First-principles data

Q: What does harmonic transition-state theory on rev-vdW-DF2 give for the reaction O3* → O2* + O* on Rh(211) precovered with 1.7 hfac per nm² (1.78 nm² cell, hfac: hexafluoroacetylacetonate) (remark: this method missed its lab check on clean surfaces' barriers; it may split as it lands; the layer has a lower arrangement that the search missed; the search may have missed a lower arrangement of the layer)?
A: The log10 k_fwd (s⁻¹) at 200 °C is 12.7, the log10 k_fwd (s⁻¹) at 300 °C is 12.7 and the log10 k_fwd (s⁻¹) at 400 °C is 12.7.

Q: What does harmonic transition-state theory on RPBE//rev-vdW-DF2 give for the bond-breaking step HCHO* → CH2* + oxygen adatom on iridium (111) with a preadsorbed CH2CHCH2 density of 2.9 nm⁻² (1.03 nm² cell)?
A: The log10 k_fwd (s⁻¹) at 200 °C is 1.9, the log10 k_fwd (s⁻¹) at 300 °C is 3.9, the log10 k_fwd (s⁻¹) at 400 °C is 5.2 and the log10 of the site-normalized backward rate constant in s⁻¹ at unit coverages, 300 °C is 1.7.

Q: What does harmonic transition-state theory on RPBE//rev-vdW-DF2 give for the reaction CH3CCH* → CH3C* + CH* on Co/Si-terminated CoSi2(110)?
A: The log10 k_fwd (s⁻¹) at 200 °C is -5.5, the log10 k_fwd (s⁻¹) at 300 °C is -2.2, the log10 k_fwd (s⁻¹) at 400 °C is 0.1, the log10 of the site-normalized backward rate constant in s⁻¹ at unit coverages, 300 °C is -0.7 and the log10 of the reactive uptake coefficient per gas-surface collision at T = 300 °C is -5.9.

Q: What does harmonic transition-state theory on r2SCAN+rVV10//rev-vdW-DF2 give for Ru(acac)2(CO)2* -> Ru(CH3C(O)CHC(CH2)O)(acac)(CO)2* + H* on Ru(0001), Zn precoverage 15.7 per nm² (1.59 nm² cell, acac: acetylacetonate) (remark: the same calculation in rev-vdW-DF2 missed its lab check on clean surfaces' barriers; may be too fast, as any rise to the separated fragments isn't counted)?
A: The log10 k_fwd (s⁻¹) at 200 °C is -0.3, the log10 k_fwd (s⁻¹) at 300 °C is 1.8, the log10 k_fwd (s⁻¹) at 400 °C is 3.4 and the log10 of the reactive uptake coefficient per gas-surface collision at T = 300 °C is -11.3.

Task: estimate the harmonic transition-state theory on RPBE//rev-vdW-DF2 result for the reaction Ni(tmeda)Cl* + AlH(CH3)2Cl* → Ni(tmeda)(CH3)Cl* + AlH(CH3)Cl* on Al-terminated NiAl(100) (tmeda: tetramethylethylenediamine) (remark: a bond is so stretched that an adsorbate may be little more than its pieces; only an estimate, as no saddle converged).
Answer: log10(kf/s⁻¹) at 200 °C, per site at unit coverages -0.7, log10(kf/s⁻¹) at 300 °C, per site at unit coverages 1.6, log10(kf/s⁻¹) at 400 °C, per site at unit coverages 3.2 and log10 of the site-normalized backward rate constant in s⁻¹ at unit coverages, 300 °C 2.6

Q: What does harmonic transition-state theory on optB88-vdW//rev-vdW-DF2 give for C2H5* → CH3CH* + H*, Al/Cu-terminated θ-CuAl2(101) (remark: the same calculation in rev-vdW-DF2 missed its lab check on barriers)?
A: The log10 k_fwd (s⁻¹) at 200 °C is -0.3, the log10 k_fwd (s⁻¹) at 300 °C is 2.0, the log10 k_fwd (s⁻¹) at 400 °C is 3.6 and the log10 of the site-normalized backward rate constant in s⁻¹ at unit coverages, 300 °C is 6.6.

Q: What does harmonic transition-state theory on r2SCAN+rVV10//rev-vdW-DF2 give for the splitting of Ru(CO)5* into Ru(CO)4* and CO* on the aluminum-terminated (100) face of RuAl already carrying 16.1 adsorbed hydrogen atoms per square nanometer (1.61 nm² cell) (remark: the same calculation in rev-vdW-DF2 missed its lab check on clean surfaces' barriers; may be too fast, as any rise to the separated fragments isn't counted)?
A: The log10 k_fwd (s⁻¹) at 200 °C is 1.7, the log10 k_fwd (s⁻¹) at 300 °C is 4.0 and the log10 k_fwd (s⁻¹) at 400 °C is 5.7.

Task: estimate the harmonic transition-state theory on r2SCAN+rVV10//rev-vdW-DF2 result for the reaction MoOF4* → MoOF3* + F* on Mo(110) precovered with 14.3 Zn per nm² (1.12 nm² cell) (remark: the same calculation in rev-vdW-DF2 missed its lab check on clean surfaces' barriers; DFT didn't follow the whole path; may be too fast, as any rise to the separated fragments isn't counted).
Answer: log10 k_fwd (s⁻¹) at 200 °C 3.5, log10 k_fwd (s⁻¹) at 300 °C 5.2, log10 k_fwd (s⁻¹) at 400 °C 6.3 and log10 of the reactive uptake coefficient per gas-surface collision at T = 300 °C 0.0

Q: What does harmonic transition-state theory on optB88-vdW//rev-vdW-DF2 give for CH2N_ads → CH2_ads + N_ads on aluminum-terminated Ni2Al3(10-11) (remark: the same calculation in rev-vdW-DF2 missed its lab check on barriers; a structure isn't fully relaxed)?
A: The log10 k_fwd (s⁻¹) at 200 °C is 3.9, the log10 k_fwd (s⁻¹) at 300 °C is 5.6, the log10 k_fwd (s⁻¹) at 400 °C is 6.9 and the log10 of the site-normalized backward rate constant in s⁻¹ at unit coverages, 300 °C is -6.2.